Simulation summary

At the optB88-vdW//r2SCAN+rVV10 level, (cyclopentadienyl)tris(dimethylamido)hafnium adsorbed on a full inhibitor layer of methanesulfonic acid (bound by MeSO3H + OH* → CH3SO3* + H2O; 3.4 per nm²), less one molecule per cell, on amorphous SiO2 surface bearing 4.1 OH groups per nm² (1.45 nm² supercell) (remark: not checked against measurements; one patch of a glass that a learned potential made; the slab has a lower form) shows a molecular adsorption energy (negative if bound) of -1.05 eV.
At the HSE06 on r2SCAN geometries level, an O atom (bonded to 1 In, 1 Ga and 2 Zn; 3.89 Å from the defect) at interstitial H (charge +1; as a hydroxyl; nearest metals Zn at 2.3 Å, In at 2.5 Å, Zn at 2.8 Å, In at 2.9 Å and Zn at 3.1 Å) in InGaZnO4 (amorphous, quench rate = 270 K/ps) (remark: such values missed their lab check; a learned potential made the glass; the sign means little, as η is near 1) shows a ¹⁷O QCC (C_Q) of -2.32 MHz.